| formula | symmetry | method | result |
|---|---|---|---|
| CaSnP2O8 | C2/c | DFT-r2SCAN | nearest-neighbour P–O distance 1.50 Å; nearest-neighbour Sn–O distance 1.99 Å; nearest-neighbour Ca–O distance 2.40 Å |
| Cu2PbSiS4 | P3221 | DFT-r2SCAN | nearest-neighbour Si–S distance 2.13 Å; nearest-neighbour Cu–S distance 2.28 Å; nearest-neighbour Pb–S distance 3.02 Å |
| In2AuY3 | P4/mmm | DFT-r2SCAN | nearest-neighbour Y–Au distance 3.09 Å; nearest-neighbour Y–In distance 3.28 Å |
| AlRh5Sc6 | Immm | DFT-r2SCAN | nearest-neighbour Sc–Rh distance 2.76 Å; nearest-neighbour Sc–Al distance 2.84 Å |
| Y4Pt9Al24 | P-1 | DFT-r2SCAN | nearest-neighbour Pt–Al distance 2.50 Å; nearest-neighbour Y–Al distance 3.06 Å |
| Zr2Hf6N | Fm-3m | DFT-r2SCAN | nearest-neighbour Hf–N distance 2.26 Å; nearest-neighbour Hf–Zr distance 3.19 Å |
| CaY2Cu2Al7 | R-3m | DFT-r2SCAN | nearest-neighbour Cu–Al distance 2.53 Å; first-neighbor distance r(Al–Al) 2.71 Å; nearest-neighbour Ca–Cu distance 3.19 Å; nearest-neighbour Y–Al distance 3.20 Å |
| Zn5Ba2Si | Cmcm | DFT-r2SCAN | nearest-neighbour Zn–Si distance 2.51 Å; first-neighbor distance r(Zn–Zn) 2.57 Å; nearest-neighbour Ba–Zn distance 3.26 Å |
| KCN4HO5 | Cc | DFT-r2SCAN | nearest-neighbour N–H distance 1.02 Å; nearest-neighbour C–O distance 1.22 Å; nearest-neighbour N–O distance 1.22 Å; first-neighbor distance r(N–N) 1.33 Å; nearest-neighbour K–O distance 2.75 Å |
| Ba8SrCa2 | C2/m | DFT-r2SCAN | first-neighbor distance r(Ca–Ca) 3.86 Å; nearest-neighbour Ba–Ca distance 4.15 Å; nearest-neighbour Ba–Sr distance 4.31 Å |
| PaKTeO6 | P-31c | DFT-r2SCAN | nearest-neighbour Te–O distance 1.93 Å; nearest-neighbour Pa–O distance 2.20 Å; nearest-neighbour K–O distance 2.77 Å |
| PuCdRbBr6 | P-31c | r2SCAN+rVV10 | nearest-neighbour Cd–Br distance 2.78 Å; nearest-neighbour Pu–Br distance 2.88 Å; nearest-neighbour Rb–Br distance 3.36 Å |
| UCuBa2O6 | I4/m | r2SCAN+U | nearest-neighbour Cu–O distance 1.99 Å; nearest-neighbour U–O distance 2.03 Å; nearest-neighbour Ba–O distance 2.89 Å |
| KN2SO2F5 | P21/m | r2SCAN+rVV10 | nearest-neighbour N–O distance 1.25 Å; first-neighbor distance r(N–N) 1.32 Å; nearest-neighbour S–F distance 1.59 Å; nearest-neighbour K–O distance 2.74 Å |
| Co4Si | I4/m | DFT-r2SCAN | nearest-neighbour Co–Si distance 2.43 Å |
| TlCuPu2O8 | Cmmm | DFT-r2SCAN | nearest-neighbour Cu–O distance 1.89 Å; nearest-neighbour Pu–O distance 1.89 Å; nearest-neighbour Tl–O distance 2.00 Å |
| C12H8N4NiO2 | P21/c | r2SCAN+rVV10 | nearest-neighbour C–H distance 1.08 Å; nearest-neighbour C–O distance 1.28 Å; nearest-neighbour C–N distance 1.31 Å; first-neighbor distance r(C–C) 1.38 Å; nearest-neighbour Ni–O distance 2.03 Å |
| Nb3VMn8 | P1 | DFT-r2SCAN | first-neighbor distance r(Mn–Mn) 2.40 Å; nearest-neighbour V–Mn distance 2.78 Å; nearest-neighbour Nb–Mn distance 2.79 Å |
| Fe4YCa2SbO12 | P-1 | r2SCAN+U | nearest-neighbour Fe–O distance 1.82 Å; nearest-neighbour Sb–O distance 1.97 Å; nearest-neighbour Y–O distance 2.32 Å; nearest-neighbour Ca–O distance 2.35 Å |
| Sn3NiCa3 | C2/m | DFT-r2SCAN | nearest-neighbour Ni–Sn distance 2.59 Å; first-neighbor distance r(Sn–Sn) 2.90 Å; nearest-neighbour Ca–Sn distance 3.15 Å |
| Ca3Ni4Cu2 | C2/m | DFT-r2SCAN | nearest-neighbour Ni–Cu distance 2.38 Å; first-neighbor distance r(Ni–Ni) 2.40 Å; nearest-neighbour Ca–Ni distance 2.67 Å |
| In3Cu3Ba | Pmmn | DFT-r2SCAN | first-neighbor distance r(Cu–Cu) 2.58 Å; nearest-neighbour Cu–In distance 2.72 Å; nearest-neighbour Ba–Cu distance 3.16 Å |
| CuZn7 | Fm-3m | DFT-r2SCAN | nearest-neighbour Cu–Zn distance 2.68 Å; first-neighbor distance r(Zn–Zn) 2.68 Å |
| Y6SrTe8 | Fm-3m | r2SCAN+rVV10 | nearest-neighbour Y–Te distance 3.08 Å; nearest-neighbour Sr–Te distance 3.23 Å |